DFT results

r2SCAN predicts that dinickel silicide (Pnma, orthorhombic) (Co₂Si-type, b < a < c, (010)[100] shear, all other stress components relaxed) has a lowest q = 0 optic-mode frequency at shear strain γ = 12.2% (negative for an unstable mode) of 2.53 THz.
DD-PBE0 on HSE06 geometries predicts that an interstitial gold atom (Auᵢ) in gallium nitride (charge +2, spin 1/2, about Cs symmetry, nucleus: Ga with 4 N at 1.88 to 2.22 Å, 1 Au at 2.33 Å and 3 Ga at 2.57 to 2.73 Å, part of the defect, 3.54 Å from the atom with the most spin) has a CQ(⁶⁹Ga) of -50.1 MHz and a ∫(ρ↑ − ρ↓) dV over the atom's Voronoi cell of -0.001 electrons.